First-principles data

*CH3NC(CH3)(O)NCH3 + *O → *CH3NC(CH3)(O)NCH2 + *OH on Co(0001) by rev-vdW-DF2 (remark: this method missed its lab check) -> activation energy relative to the separately adsorbed reactants 1.26 eV
reaction MoCl* + H* → Mo* + HCl* on Si-terminated hexagonal MoSi2(10-11) by optB88-vdW//rev-vdW-DF2 (remark: the same calculation in rev-vdW-DF2 missed its lab check; the saddle is mainly another motion than the bond's breaking) -> activation energy relative to the separately adsorbed reactants 2.39 eV
TaBr5* + Si* → TaBr4* + SiBr* on Si-terminated TaSi2(10-12) by optB88-vdW//rev-vdW-DF2 (remark: the same calculation in rev-vdW-DF2 missed its lab check; the barrier may be far too high, as the path may not begin at the reactant's lowest pose) -> activation energy relative to the separately adsorbed reactants 1.05 eV
the reaction Ru(C2H5)Cl3* + H* → RuCl3* + C2H6* on Al-terminated RuAl(100) by optB88-vdW//rev-vdW-DF2 (remark: the same calculation in rev-vdW-DF2 missed its lab check; a lower minimum lies just before the saddle) -> activation energy relative to the separately adsorbed reactants 0.62 eV
reaction Ni(CH2CHCH2)(Cp)* + H* → Ni(CH2CHCH2)* + CpH* on Si-terminated NiSi2(111) by r2SCAN+rVV10//rev-vdW-DF2 (remark: the same calculation in rev-vdW-DF2 missed its lab check; the path may rise further; only an estimate, as no saddle converged) -> activation energy relative to the separately adsorbed reactants 1.20 eV
the reaction NH2* + O* → NH* + OH* on Al/Co-terminated CoAl(110) by rev-vdW-DF2 (remark: this method missed its lab check; a lower minimum lies just before the saddle) -> activation energy relative to the separately adsorbed reactants 0.87 eV
reaction Ni(iPr-amd)* + H* → Ni* + HiPr-amd* on Ni-terminated δ-Ni2Si(100) (axes b < a < c), HiPr-amd: N,N'-diisopropylacetamidine, iPr-amd: N,N'-diisopropylacetamidinate by rev-vdW-DF2 (remark: this method missed its lab check; the saddle is only one stage's, and another may be higher; DFT didn't follow the whole path) -> activation energy relative to the separately adsorbed reactants 1.07 eV
reaction Ru(Me-amd)2(CO)2* + O* → Ru(Me-amd)2(CO)* + CO2* on Ru(10-15), Me-amd: N,N'-dimethylacetamidinate by RPBE//rev-vdW-DF2 (remark: only an estimate, as no saddle converged) -> activation energy relative to the separately adsorbed reactants 2.12 eV
*Rh(C2H5)Cl2 + *H → *RhCl2 + *C2H6 on Rh(111) by r2SCAN+rVV10//rev-vdW-DF2 (remark: the same calculation in rev-vdW-DF2 missed its lab check; the slab's lower magnetic state isn't used) -> activation energy relative to the separately adsorbed reactants 0.83 eV
reaction TiI4* + SiH3* → TiI3* + SiH3I* on Si/Ti-terminated C54-TiSi2(131) (axes a < b < c) by rev-vdW-DF2 (remark: this method missed its lab check; the saddle has no imaginary mode on a rigid slab) -> activation energy relative to the separately adsorbed reactants 1.29 eV
surface step Ti(CH3)(NH2)Cl3* + H* → Ti(NH2)Cl3* + CH4* on the N/Ti-terminated (100) face of TiN by RPBE//rev-vdW-DF2 -> activation energy relative to the separately adsorbed reactants 1.30 eV
reaction Rh(Me-amd)* + H* → Rh* + HMe-amd* on Si-terminated MnP-type RhSi(011) (axes b < a < c), HMe-amd: N,N'-dimethylacetamidine, Me-amd: N,N'-dimethylacetamidinate by r2SCAN+rVV10//rev-vdW-DF2 (remark: the same calculation in rev-vdW-DF2 missed its lab check; the saddle is only one stage's, and another may be higher; DFT didn't follow the whole path) -> activation energy relative to the separately adsorbed reactants 0.88 eV
surface reaction C5H5* + O* → cyclo[CCHCHCHCH]* + OH* over Ir(111) by rev-vdW-DF2 (remark: this method missed its lab check) -> activation energy relative to the separately adsorbed reactants 1.69 eV
*Mo(C2H5)Br3 + *H → *MoBr3 + *C2H6 on Mo(110) by optB88-vdW//rev-vdW-DF2 (remark: the same calculation in rev-vdW-DF2 missed its lab check; a reactant or product has no intact minimum; further bonds break past the saddle) -> activation energy relative to the separately adsorbed reactants 1.03 eV
reaction Cu(CH3)* + H* → Cu* + CH4* on Al-terminated θ-CuAl2(001) by rev-vdW-DF2 (remark: this method missed its lab check; the saddle is only one stage's, and another may be higher; a lower minimum lies just before the saddle; DFT didn't follow the whole path) -> activation energy relative to the separately adsorbed reactants 0.72 eV
surface step NH2* + O* → NH* + OH* on the Al/Sc-terminated (111) face of Al3Sc by optB88-vdW//rev-vdW-DF2 (remark: the same calculation in rev-vdW-DF2 missed its lab check) -> activation energy relative to the separately adsorbed reactants 1.10 eV
reaction Cu(acac)* + O* → Cu* + CH3C(O)2CHC(CH3)O* on Cu(111), acac: acetylacetonate by RPBE//rev-vdW-DF2 (remark: the saddle is only one stage's, and another may be higher; DFT didn't follow the whole path) -> activation energy relative to the separately adsorbed reactants 1.89 eV
the reaction SiN(CH3)2* + H* → HN(CH3)2* + Si* on Si-terminated Mo3Si(110) by RPBE//rev-vdW-DF2 -> activation energy relative to the separately adsorbed reactants 1.21 eV
the reaction Al(N(CH3)2)3* + TiCl4* → Al(N(CH3)2)3Cl* + TiCl3* on Al-terminated Al3Ti(110) by RPBE//rev-vdW-DF2 -> activation energy relative to the separately adsorbed reactants 1.26 eV
the reaction NbCl2* + H* → NbCl* + HCl* on Si-terminated NbSi2(10-12) by optB88-vdW//rev-vdW-DF2 (remark: the same calculation in rev-vdW-DF2 missed its lab check; the surface itself rearranges) -> activation energy relative to the separately adsorbed reactants 1.66 eV
Al(C2H5)3* + TiBr4* ⟶ Al(C2H5)3Br* + TiBr3* step at the Al-terminated γ-TiAl (110) slab by rev-vdW-DF2 (remark: this method missed its lab check; the saddle is only one stage's, and another may be higher; DFT didn't follow the whole path) -> activation energy relative to the separately adsorbed reactants 0.64 eV
reaction of adsorbed SiI with adsorbed H to give adsorbed HI and adsorbed Si on the Si-terminated (110) surface of Mo5Si3 by r2SCAN+rVV10//rev-vdW-DF2 (remark: the same calculation in rev-vdW-DF2 missed its lab check) -> activation energy relative to the separately adsorbed reactants 2.11 eV
the reaction AlF* + H* → Al* + HF* on Al-terminated Al3Ta(110) by rev-vdW-DF2 (remark: this method missed its lab check; a lower path, on which other bonds change too, may exist) -> activation energy relative to the separately adsorbed reactants 1.47 eV